{"compound": "O-doped 4H-SiC (P6₃mc, 1.56% of Si sites substituted, 7.6×10²⁰ cm⁻³)", "system": "supercell with periodic neutral dopants, hexagonal site, 4 nearest-neighbour C, lattice vectors of the undoped host (r2SCAN), site symmetry m, scalar-relativistic (no SOC)", "method": "DFT (r2SCAN)", "remark": "not checked against measurements; another form is close in energy, and other methods may prefer it", "computed average energy of the lowest minority-spin dopant band in the gap above the VB edge [eV]": 1.59, "computed lower band edge of the lowest impurity band in the minority-spin channel inside the gap, above the valence-band top [eV]": 1.40, "computed top of the lowest minority-spin impurity-derived gap band above Ev [eV]": 1.73, "filling fraction of the lowest-lying minority-spin impurity band within the gap [%]": 0.0, "oxygen share of the lowest minority-spin impurity-derived band in the band gap [%]": 9, "proportion of the lowest in-gap impurity band localised on the neighbours of O (minority spin) [%]": 45}
{"compound": "diamond (Fd-3m structure) in which thallium substitutes for 1.56% of the carbon atoms (2.8×10²¹ impurities per cubic centimeter)", "system": "neutral dopants arranged periodically, fixed undoped r2SCAN cell, without spin-orbit interaction", "method": "HSE06 on r2SCAN geometries", "remark": "not checked against measurements; the valence band edge is ill-defined", "computed average energy of the lowest minority-spin dopant band in the gap above the VB edge [eV]": 1.03, "computed lower band edge of the lowest impurity band in the minority-spin channel inside the gap, above the valence-band top [eV]": 0.79, "computed top of the lowest minority-spin impurity-derived gap band above Ev [eV]": 1.79, "filling fraction of the lowest-lying minority-spin impurity band within the gap [%]": 96, "thallium share of the lowest minority-spin impurity-derived band in the band gap [%]": 29, "proportion of the lowest in-gap impurity band localised on the neighbours of Tl (minority spin) [%]": 38}
{"compound": "Cd-doped 4H-SiC (P6₃mc, 1.56% of C sites substituted, 7.6×10²⁰ cm⁻³)", "system": "periodically repeated neutral dopants, h site coordinated by 4 Si, r2SCAN lattice constants of the pristine host, site symmetry 3m, no SOC", "method": "LAK on r2SCAN geometries", "remark": "not checked against measurements", "computed average energy of the lowest minority-spin dopant band in the gap above the VB edge [eV]": 1.91, "computed lower band edge of the lowest impurity band in the minority-spin channel inside the gap, above the valence-band top [eV]": 1.84, "computed top of the lowest minority-spin impurity-derived gap band above Ev [eV]": 1.96, "filling fraction of the lowest-lying minority-spin impurity band within the gap [%]": 100, "cadmium share of the lowest minority-spin impurity-derived band in the band gap [%]": 28, "proportion of the lowest in-gap impurity band localised on the neighbours of Cd (minority spin) [%]": 30}
{"compound": "zinc-blende SiC (3C, F-43m) with 3.12% Zn substitution on the Si sublattice (1.5×10²¹ dopants/cm³)", "system": "neutral dopants arranged periodically, fixed undoped r2SCAN cell, without spin-orbit interaction", "method": "TASK on r2SCAN geometries", "remark": "not checked against measurements; its carriers are neither clearly free nor bound; the valence band edge is ill-defined", "computed average energy of the lowest minority-spin dopant band in the gap above the VB edge [eV]": 0.11, "computed lower band edge of the lowest impurity band in the minority-spin channel inside the gap, above the valence-band top [eV]": -0.11, "computed top of the lowest minority-spin impurity-derived gap band above Ev [eV]": 0.61, "filling fraction of the lowest-lying minority-spin impurity band within the gap [%]": 92, "zinc share of the lowest minority-spin impurity-derived band in the band gap [%]": 18, "proportion of the lowest in-gap impurity band localised on the neighbours of Zn (minority spin) [%]": 41}